Calculations on intact Zn–O bond near the amorphous Al2O3/amorphous InGa3Zn2O8 interface (0.5 Å into the amorphous InGa3Zn2O8 from interface 2, total charge 0, reaction: among the atoms of Zn-O + H2O, a step that breaks O-Al, Al-O and O-H and forms In-O, O-Al and O-H) with HSE06 + transition-state theory with a kT/h prefactor (remark: one path at one site in one model; a more direct path may be much lower; not checked against measurements) yield a base-10 logarithm of the zero-point-corrected forward rate in s⁻¹ at 125 °C of 7.4, a base-10 logarithm of the zero-point-corrected forward rate in s⁻¹ at 400 °C of 9.9, a common logarithm of the zero-point-corrected back-reaction rate in s⁻¹ at 125 °C of 10.6 and a common logarithm of the zero-point-corrected back-reaction rate in s⁻¹ at 400 °C of 11.8.